Calculated properties

A substitutional Ga impurity at the Zr site neighboring a substitutional La impurity at the Zr site in monoclinic zirconia [P21/c, No. 14] (charge -1, spin 1/2, about C1 symmetry, nucleus: Zr with 7 O at 2.03 to 2.37 Å, 2.14 Å from the atom with the most spin) was studied in DD-PBE0 on HSE06 geometries (remark: this charge is never the stable one; the isotropic part is numerically unsure by about 3 MHz; the isotropic part lacks core polarization), where its ⁹¹Zr isotropic hyperfine coupling constant equals 13.2 MHz. Within PBEsol on HSE06 geometries, a substitutional F impurity at the O site neighboring a substitutional Sc impurity at the Hf site in HZO (HfZrO4) [Pc, No. 7] (polar orthorhombic phase, Hf and Zr in alternate (001) planes, charge -1, spin 1/2, on the O site with 2 Hf and 1 Zr at a mean 2.11 Å, about C1 symmetry, nucleus: Zr with 6 O at 2.08 to 2.27 Å and 1 F at 2.34 Å, with the most spin) (remark: hardly checked against measurements for such a metal; much of the isotropic part may be the PAW potential's error; the isotropic part is numerically unsure by about 3 MHz; the orbital term is left out, and may be large; the isotropic part lacks core polarization) is found to have a ⁹¹Zr isotropic hyperfine coupling constant of 35.8 MHz.